| formula | space group | case | observed | theory | remark | result |
|---|---|---|---|---|---|---|
| (11-20)-oriented CGe<sub>2</sub>Si<sub>3</sub> surface | P3m1 | 5.4 Å film | - | DFT (PBE) | - | density of states within about 0.2 eV of the Fermi level 0.402 states/eV per atom |
| (001)-oriented CsI<sub>3</sub> surface | Pnma | 5.0 Å film | - | DFT (PBEsol) | - | electron affinity 3.92 eV |
| (100)-oriented PbFCl-type BaFI surface | - | 9.2 Å film | - | DFT (PBEsol) | - | surface energy 0.36 J/m² |
| Cl<sub>3</sub>I<sub>3</sub>Sb<sub>2</sub> | P31m | freestanding sheet, 2 layers | - | PBE+D3(BJ) | doubtful | ionization potential 6.93 eV |
| (010)-oriented O<sub>2</sub>Si surface | Pna2<sub>1</sub> | 7.1 Å film | O2Si (amorphous): ionisation energy 9.4 eV | DFT (PBE) | - | ionization potential 8.07 eV |
| defect chalcopyrite In<sub>2</sub>Se<sub>4</sub>Zn | - | V<sub>In</sub>[0] (site 2 of 2), under -1% of biaxial strain in the (001) plane, 35-atom cell | - | DFT (PBE) | - | net spin moment of the cell 1 μB; largest spin moment on one atom 0.219 μB |
| NaAg2SbS4 | I-42m | (100) surface, 6.1 Å film | - | HSE06@PBE | - | electron affinity 3.52 eV |
| TiTa2NbC4 | P2/m | - | - | rSCAN | - | density of states within about 0.4 eV of the Fermi level 0.294 states/eV per atom |